{"compound": "(101) α-cristobalite SiO₂ bearing 4.9 Si-H bonds per nm²", "system": "etch step (*O)3SiH + HF(g) + H2O(g) → (*O)2SiHF + *OH + H2O(g) (HF breaking the Si-O back bond, with H2O as the proton's relay), simulation cell of 1.63 nm²", "method": "r²SCAN+rVV10", "remark": "not checked against measurements", "coadsorption energy E_coads of both reactant molecules (negative = bound) [eV]": -0.84, "energy of the separated products relative to the separated reactants [eV]": 0.02, "reaction energy from separated reactants to separated products at the most favorable site found [eV]": -0.42, "final-state energy relative to the separated reactants (products still adsorbed) [eV]": -0.53}